Calculated properties

1. BaZn3Ga in I4mm: HSE06 calculated band gap 0.00 eV
2. Nb2WTiO8 in Cmmm, (100) surface, film thickness 6.8 Å: HSE06 calculated band gap 0.00 eV
3. V8W in I4/mmm, (101) surface, film thickness 5.7 Å: HSEsol calculated band gap 0.00 eV
4. ScTiIr, (001) surface slab, film thickness ~8 Å, plane indexed on the ordered lattice, Y replacing the outermost Sc atoms: GGA-PBEsol calculated band gap 0.00 eV
5. LaPtAuSi2, (100) surface slab, roughly 11 angstroms thick, using the ordered phase's crystallographic axes: HSE06 calculated band gap 0.00 eV
6. La4Zn3Ga in R-3m, (11-20) surface, film thickness 5.2 Å: HISS calculated band gap 0.00 eV
7. MnCuGa in P63/mmc, (11-20) surface, film thickness 8.2 Å: r²SCAN calculated band gap 0.00 eV
8. Sn in Pa-3, (110) surface, 4.2 Å film: LDA calculated band gap 0.00 eV [experiment: bulk Sn (α, Fd-3m): band gap 0.0 eV (300 K)]
9. Ba4ZnO in Cmcm: MS-PBEl calculated band gap 0.00 eV
10. Ba2P in Fd-3m, (001) surface, 13.1 Å film: HSE06 calculated band gap 0.00 eV
11. Ag2CdI4 in I-42m, (101) surface, film thickness 5.7 Å: HISS calculated band gap 4.04 eV
12. LaYRuCu, (110) surface slab, ~7 Å thick: rMS-RPBEl calculated band gap 0.00 eV
13. LaPd6Te2 in I4mm: HSE06 calculated band gap 0.00 eV
14. HgSe in Pnma, sheet, 3 layers: r2SCAN+D3(BJ) calculated band gap 0.69 eV [experiment: bulk HgSe (F-43m): band gap 0.0 eV (zero-gap material)]
15. BaCaC2O6 in P21/m, (010) surface, 10.4 Å film: HSE06 calculated band gap 5.60 eV
16. KO in Cmce: HISS calculated band gap 4.85 eV
17. Sc4PtNi2Au in R-3m: MVS calculated band gap 0.00 eV
18. SrCuZn3 in Cmcm, (100) surface, 12.0 Å film: HSEsol calculated band gap 0.00 eV
19. CoAu8 in I4/mmm, (100) surface, film thickness 13.0 Å: GGA-PBEsol (remark: not the ground state) calculated band gap 0.00 eV
20. CaMgAu2 in P4/mmm, (110) surface, 4.8 Å film: HISS+SOC calculated band gap 0.00 eV
21. TaNb2VC2 in P3m1, (11-20) surface, film thickness 6.1 Å: HISS+SOC calculated band gap 0.00 eV
22. Ba2CaO3 in Immm: RS-DDH calculated band gap 4.10 eV
23. HgCoS2 in R-3m: BEEF-vdW calculated band gap 0.00 eV
24. MgPb2Se3 in P-3m1: HSE06 calculated band gap 0.64 eV